Simulation summary

* hexagonal Nd3NaGeS7 [P6_3], (10-10) surface plane, top layer S, then S and Nd, from the bulk band edges: HSE (remark: 4f levels left out) valence band maximum below the vacuum level 6.45 eV
* trigonal In2Sc4O9 [P-3c1], Sc interstitial (Sc_i): r²SCAN with HSE06 band edges (remark: further charges may be stable) emission FWHM at 300 K for hole capture in charge state +2 0.61 eV
* Ag [Fm-3m], Ag migration by the vacancy mechanism, path: the easiest: r²SCAN on a learned potential's paths migration barrier 0.61 eV
* BaMg5Ag2 [Immm], (011) surface, ending in Ba over Mg and, on the other side, ending in Mg over Ag: r²SCAN avg. surface energy γs 0.78 J m⁻², azimuthally averaged mean surface stress (tensile > 0) 0.3 N/m
* monoclinic NbInO4 [C2/m], N dopant on an O site (N_O), site 4i at 0.25 0 0.65: HSE (3+/2+) charge transition level above the VBM 0.84 eV, (3+/2+) charge transition level below the CBM 4.22 eV
* cubic Y2O3, Si dopant on an O site (Si_O), in the growth that favours it most: r²SCAN with HSE06 band edges E_f(q = +4, EF = E_VBM) -10.00 eV, E_f(q = +3, EF = E_VBM) -6.75 eV, E_f(q = +1, EF = E_VBM) 0.64 eV, E_f(q = 0, EF = E_VBM) 4.02 eV, E_f(q = -1, EF = E_VBM) 8.84 eV, E_f(q = -2, EF = E_VBM) 13.63 eV
* CsBeAsO4 [Pna21], (010) surface, ending in O over Cs, O and Be, from the bulk band edges: r²SCAN valence band maximum below the vacuum level 5.91 eV
* cubic TiSr6O8 [Fm-3m], La dopant on a Sr site (La_Sr): r²SCAN with HSE06 band edges (remark: further charges may be stable; Its formation energy is below zero at every Fermi level, so either the crystal takes up this defect in bulk, or a competing phase that would limit it isn't listed) (+/0) charge transition level above the VBM 3.63 eV, (+/0) charge transition level below the CBM 1.12 eV
* orthorhombic ZnSiN2 [Pna21], interstitial N: r²SCAN with HSE06 band edges (2+/+) charge transition level above the VBM 0.92 eV, (2+/+) charge transition level below the CBM 3.94 eV, (+/0) charge transition level above the VBM 2.17 eV, (+/0) charge transition level below the CBM 2.68 eV, (0/-) charge transition level above the VBM 2.92 eV, (0/-) charge transition level below the CBM 1.93 eV
* rutile SnO2 [P42/mnm], Al on Sn's site next to Ta on Sn's site: HSE total spin moment for q = +1 1 μ_B, total spin moment for q = 0 0 μ_B
* HoH2 [Fm-3m], (111) surface, ending in H over Ho: r²SCAN half the trace of the surface stress tensor (tensile positive) 1.2 N/m
* TiTaGe2Sb2 [P4mm], (001) surface, ending in Sb over Ti: r²SCAN WF 4.84 eV
* alpha-SrSiO3 [C2/c], Sr migration by the vacancy mechanism, charge: 2, path: the easiest: HSE06 on a learned potential's paths migration barrier 1.48 eV
* tetragonal ZnNbZr2 [P4/mmm], (101) surface plane, top layer Nb, then Zr and, on the other side, top layer Zr, then Zn: r²SCAN avg. surface energy γs 1.94 J m⁻², azimuthally averaged mean surface stress (tensile > 0) 0.9 N/m
* Ba3Lu2O7 [I4/mmm], (101) surface, ending in half a plane of Ba over O: r²SCAN change in distance of the outermost Ba atoms from the slab midplane on relaxation -0.24 angstrom
* monoclinic Tm4O7BCl [P2_1/c], O-on-Cl antisite (O_Cl): HSE (remark: further charges may be stable; 4f levels left out) (2+/+) charge transition level above the VBM 0.44 eV, (2+/+) charge transition level below the CBM 6.10 eV, (+/-) charge transition level above the VBM 1.85 eV, (+/-) charge transition level below the CBM 4.68 eV